Compound, Symmetry, System, Functional, Remark, Result
nickel tungsten oxide, C2/m, "point defect Ga_Ni (site 2 of 2), 1 in 4", TASK, -, cell spin magnetic moment 5.001 μ_B; maximum atom-resolved spin moment 1.612 μ_B
Cd3Hg3S4Se2, P3m1, "neutral point defect V_Cd (next to 3 S and 1 Se), 36-atom cell", DFT-LDA, "doubtful: the moment doesn't fit the electron count, so bands are partly filled on this k-mesh", cell spin magnetic moment 0.633 μ_B; maximum atom-resolved spin moment 0.118 μ_B
Al4P3As, P3m1, "Si substituting for As, 1 in 4", WC, "doubtful: the moment doesn't fit the electron count, so bands are partly filled on this k-mesh", cell spin magnetic moment 0.556 μ_B; maximum atom-resolved spin moment 0.203 μ_B
Ac2CoCuO6, C2/m, "neutral point defect V_Co, 40-atom cell", DFT (PBEsol), doubtful, cell spin magnetic moment 5.623 μ_B
La2Si2O7, P1, "F substituting for O (site 11 of 14), 1 in 28", DFT (PBEsol), doubtful: two programs disagree under PBEsol, cell spin magnetic moment 1 μ_B
NbFe2, Fd-3m, "Cu substituting for Fe, 1 in 16", HSE06 hybrid DFT, doubtful, cell spin magnetic moment 36.13 μ_B
dicalcium nitride hydride, Fd-3m, "neutral point defect V_Ca, 32-atom cell", DFT (PBEsol), -, cell spin magnetic moment 2 μ_B; maximum atom-resolved spin moment 0.499 μ_B
Sr2AlO3H, I4mm, "neutral point defect V_Sr (next to 4 H and 5 O), 35-atom cell", MVS, "doubtful: the moment doesn't fit the electron count, so bands are partly filled on this k-mesh", cell spin magnetic moment 1.359 μ_B; maximum atom-resolved spin moment 0.125 μ_B
TiMo2Se2Te4, P3m1, "neutral Te vacancy (site 1 of 4), 36-atom cell", r2SCAN meta-GGA, "doubtful: the moment doesn't fit the electron count, so bands are partly filled on this k-mesh", cell spin magnetic moment 0.696 μ_B; maximum atom-resolved spin moment 0.078 μ_B
LaYTiO5, P1, "neutral point defect V_Ti, 32-atom cell", r2SCAN meta-GGA, -, cell spin magnetic moment 4 μ_B; maximum atom-resolved spin moment 1.162 μ_B
YVO4, I41/amd, "Se substituting for V, 1 in 6", DFT (PBEsol), "doubtful: the moment doesn't fit the electron count, so bands are partly filled on this k-mesh", cell spin magnetic moment 0.836 μ_B; maximum atom-resolved spin moment 0.139 μ_B
CsLiZrF6, P312, "neutral point defect Li_i, 27-atom cell", HLE17, -, cell spin magnetic moment 1 μ_B; maximum atom-resolved spin moment 0.763 μ_B
Ti3Pt2Zn, Pmma, "Hf substituting for Ti (next to 4 Pt, 4 Ti and 4 Zn), 1 in 12", r2SCAN meta-GGA, doubtful, cell spin magnetic moment 7.518 μ_B; maximum atom-resolved spin moment 0.629 μ_B
CsBaIrH6, F-43m, "point defect Ni_Ir, 1 in 8", r²SCAN+rVV10, -, cell spin magnetic moment 1 μ_B; maximum atom-resolved spin moment 0.391 μ_B
orthorhombic copper metagermanate, Pmma, "point defect Zn_Ge, 1 in 8", optB86b-vdW+U, not the ground state, cell spin magnetic moment 6 μ_B; maximum atom-resolved spin moment 0.706 μ_B
Rb2ZrCl2I4, C2/m, "point defect Nb_Zr, 1 in 4", r²SCAN+D3(BJ), -, cell spin magnetic moment 1 μ_B; maximum atom-resolved spin moment 0.693 μ_B
AgCr4MnSe8, I-4m2, "point defect S_Se (next to 3 Cr and 1 Mn), 1 in 16", HISS, -, cell spin magnetic moment 32.01 μ_B; maximum atom-resolved spin moment 4.487 μ_B
La2Co3RuGe4, C222, "Al substituting for Co (site 2 of 3), 1 in 9", DFT (PBEsol), doubtful, cell spin magnetic moment 2.543 μ_B
sulphotsumoite (Bi3Te2S), -, "point defect Zn_Bi (next to 3 Bi), 5.56% Zn", SCAN0, doubtful, cell spin magnetic moment 0.000 μ_B; maximum atom-resolved spin moment 0.000 μ_B
MoWS2Te2, P-6m2, "neutral point defect V_W, 24-atom cell", rev-vdW-DF2, "doubtful: the moment doesn't fit the electron count, so bands are partly filled on this k-mesh", cell spin magnetic moment 0.824 μ_B; maximum atom-resolved spin moment 0.088 μ_B
stannite CuMn2InSe4, -, "neutral point defect Mn_i, 32-atom cell", r2SCAN meta-GGA, -, cell spin magnetic moment 5 μ_B; maximum atom-resolved spin moment 4.365 μ_B
Cs2PdF4, P4/mmm, "point defect Ba_Cs, 1 in 8", r2SCAN meta-GGA, -, cell spin magnetic moment 0.998 μ_B; maximum atom-resolved spin moment 0.204 μ_B
OII-hafnium dioxide, -, "point defect Ru_Hf, 1 in 8", DFT (PBEsol), -, cell spin magnetic moment 2 μ_B
platinous sulfide, P42/mmc, "point defect Ta_Pt, 1 in 16", r2SCAN meta-GGA, "doubtful: the moment doesn't fit the electron count, so bands are partly filled on this k-mesh", cell spin magnetic moment 2.256 μ_B; maximum atom-resolved spin moment 0.857 μ_B